## Zn5CN2 (P2221, orthorhombic)
r2SCAN+rVV10 results
volume per atom: 14 Å³/atom

## Ca2PdIrF8 (P-1)
HSE06 hybrid DFT results
volume per atom: 15 Å³/atom

## SrLaCrTcO6 (P21)
HSE06 hybrid DFT results
volume per atom: 12 Å³/atom

## GaAl3O6 (P-1)
r2SCAN meta-GGA results
volume per atom: 10 Å³/atom

## radium rhodium copper hydride RaRhCuH6 (I4/mcm, tetragonal)
r2SCAN meta-GGA results
volume per atom: 14 Å³/atom

## lithium manganese aluminum boride Li2Mn3Al3B16 (P6/mmm, hexagonal)
r2SCAN meta-GGA results
volume per atom: 8 Å³/atom

## ScSb3Te6 (R-3m, rhombohedral)
r2SCAN+rVV10 results
volume per atom: 32 Å³/atom

## U2ZnGa3 (P63/mmc)
r2SCAN meta-GGA results
volume per atom: 19 Å³/atom

## CaCu4O3 (I4/mmm)
r2SCAN meta-GGA results
volume per atom: 11 Å³/atom

## titanium carbide Ti4C (R-3m, rhombohedral)
r2SCAN meta-GGA results
volume per atom: 15 Å³/atom

## Cu2RuO5 (P21)
r2SCAN meta-GGA results
volume per atom: 11 Å³/atom

## AlCoCu4Li2Cs4F24 (P2/m, monoclinic)
r2SCAN+U results
volume per atom: 14 Å³/atom

## thulium iron carbide Tm2FeC4 (Ibam, orthorhombic)
r2SCAN meta-GGA results
volume per atom: 12 Å³/atom

## SbSe3 (C2, monoclinic)
r2SCAN+rVV10 results
volume per atom: 26 Å³/atom

## NbO2F (Im-3, cubic)
r2SCAN meta-GGA results
volume per atom: 20 Å³/atom

## Mo3Mn (Fm-3m)
r2SCAN meta-GGA results
volume per atom: 15 Å³/atom